## (101) face of α-cristobalite SiO2 carrying 4.9 Si-CH3 per nm², etch step (*O)3Si(CH3) + HF(g) + HF(g) → (*O)2SiF(CH3) + *OH + HF(g) (HF breaking the Si-O back bond, with a second HF as the proton's relay), cell area 1.63 nm²
rev-vdW-DF2//r2SCAN+rVV10 results
remark: r2SCAN+rVV10 missed its lab check on barriers; a higher saddle may lie on the way; the saddle covers only a later part of the step; the saddle covers only part of the step
reverse barrier height measured from the adsorbed product state: 0.02 eV

## elementary step Pt(CH2CHCH2)2* + * → Pt(CH2CHCH2)* + CH2CHCH2* on Pt(111)
harmonic transition-state theory on optB88-vdW//rev-vdW-DF2 results
remark: the same calculation in rev-vdW-DF2 missed its lab check on barriers
log10 k_f(200 °C) in s⁻¹: 8.0
log10 k_f(300 °C) in s⁻¹: 9.0
log10 k_f(400 °C) in s⁻¹: 9.7
log₁₀(k_−1/s⁻¹), reverse step, per site with θ = 1 for each reacting adsorbate, T = 300 °C: 6.8
log10 of the probability of reaction per surface impingement from the gas at 300 °C: 0.0

## a-InZnO (In:Zn = 1:2), Zn atom (neighbours O at 1.88, 1.99 and 2.00 Å; H at 1.68 Å; nearest metal Zn at 2.80 Å; 1.68 Å from the defect) at an O vacancy with two H 4.3 Å away (charge 0; as two H on metals; the missing O was bonded to 4 In; the metals nearest to the vacant site are In at 2.2 Å, In at 2.7 Å, In at 2.7 Å, In at 2.9 Å and Zn at 3.0 Å)
r2SCAN ΔSCF results
remark: not checked against measurements; a learned potential made the glass; includes a lasting rearrangement of the glass
Zn 2p chemical shift in binding energy, referenced to the average of all Zn sites in the defect-free film: 0.00 eV

## bare Cu(110), band of the Mo-O stretch of O bonded to Cu and Mo (one mode per cell) at the reacting site after the step MoO2Cl2 → MoO2Cl* + Cl*, 1.1 nm² cell
rev-vdW-DF2 results
remark: such values missed their lab check in r2SCAN+rVV10; the product may have lower forms
harmonic frequency: 841 cm⁻¹

## a-InZnO (In:Zn = 1:3), O atom (neighbours Zn at 1.90 Å (which has 4 O), Zn at 1.98 Å (4 O), Zn at 2.04 Å (4 O), Zn at 2.05 Å (5 O)), melt-quench model no. 5, without defects
LAK ΔSCF on r2SCAN geometries results
remark: not checked against measurements; a learned potential made the glass
O 1s chemical shift in binding energy, referenced to the average of all O sites in the defect-free film: -0.24 eV

## gas-phase ion-pair formation e⁻ + CrCp(OH) → Cr(OH)⁺ + Cp⁻ + e⁻
r2SCAN-D4//ωB97X-D3(BJ) results
remark: not checked against measurements
E_th (thermochemical, 0 K): 9.26 eV

## 4H-silicon carbide in P6_3mc, nitrogen in an interstitial position paired with substitutional sulfur on the carbon site, lowest-energy configuration for each charge state
DD-r2SCAN results
remark: not checked against measurements
relaxation volume in charge state +1 with the Fermi level at the valence band maximum: 19.2 Å3
relaxation volume of the defect with charge +1, electron chemical potential at the CBM: 19.7 Å3
strain derivative of the defect formation energy, dE_f/dε, for biaxial tension in the (001) plane, q = +1, E_F at the VBM: -714 meV/%
minimum ∂E_form/∂ε over orientations, uniaxial tension along [100] with lateral relaxation, charge state +1, Fermi level at E_v: -374 meV/%
max. dE_f/dε over orientations (uniaxial stress ∥ [100], tensile ε > 0, q = +1, E_F = E_VBM): -124 meV/%

## amorphous In-Ga-Zn oxide (In:Ga:Zn = 2:3:1), O atom (bonded to 1 In and 2 Ga at 1.90 to 2.16 Å), defect-free, quenched sample 6
DFT (r2SCAN) results
remark: such values missed their lab check; a learned potential made the glass
¹⁷O quadrupole coupling C_Q (eQV_zz/h): 3.76 MHz
quadrupolar asymmetry parameter η_Q: 0.47

## a-GaZnO (Ga:Zn = 2:1), Ga atom (bonded to 4 O; 3.83 Å from the defect) at interstitial H (charge -1; as a hydroxyl; nearest metals Ga at 2.4 Å, Zn at 2.5 Å, Zn at 2.6 Å, Zn at 2.6 Å and Ga at 2.7 Å)
DFT (r2SCAN) results
remark: such values missed their lab check; a learned potential made the glass; metals trap two of the electrons; includes a lasting rearrangement of the glass
gallium-71 quadrupolar coupling C_Q: 18.3 MHz
quadrupolar asymmetry parameter η_Q: 0.28

## hydrogen-terminated Si(001) 2×1 surface, band of the rock of SiH2 bonded to two Si (one mode per cell) at the reacting site before the step H* + H* → H2(g) (with both atoms from the first of two neighbouring top atoms that aren't dimerised (SiH-H and SiH-H); each site atom also has an outer H), 2.4 nm² surface cell
r2SCAN+rVV10 results
remark: less sure, as it couples to atoms that were held
harmonic frequency: 381 cm⁻¹
harmonic vibrational frequency upon H-to-D isotopic substitution: 302 cm⁻¹

## FeSi2 (iron disilicide) in P4/mmm, anti-site disordering, S = 0.74, where S = 1 is full order and S = 0 a random alloy, magnetic moments started ferromagnetic
DFT-PBEsol results
remark: not fully relaxed
d_min(Fe–Fe): 2.32 Å
shortest Fe–Si distance: 2.14 Å
d_min(Si–Si): 2.27 Å

## monoclinic zirconium oxide in P2_1/c, substitutional niobium on the zirconium site paired with substitutional carbon on the oxygen site, charge -1, on the O site with 4 Zr at 2.15 to 2.27 Å, atom: Nb with 1 C at 1.93 Å and 6 O at 2.03 to 2.28 Å, part of the defect
HSE06 ΔSCF on r2SCAN geometries results
remark: such values missed their lab check, which had only other elements
Nb 3d BE shift referenced to the niobium-on-zirconium defect with charge +1: -2.41 eV